Simulation summary

* Pb3S4 (space group Pbam, no. 55): r²SCAN-L atomic volume 27.0 A^3/atom